free-standing GeO₂(101) thin film (rutile, P42/mnm, 6 cation layers), 2×1 cell (46 Å²), 2 O on each side, each exchanged for 2 F; r2SCAN+rVV10 (remark: not checked against measurements); longitudinal surface stress along the 8.81 Å edge of the surface cell (negative if compressive) 0.22 N/m; surface stress component perpendicular to the 8.81 Å axis (positive in tension) 1.66 N/m; surface shear stress magnitude along the 8.81 Å cell vector 0.00 N/m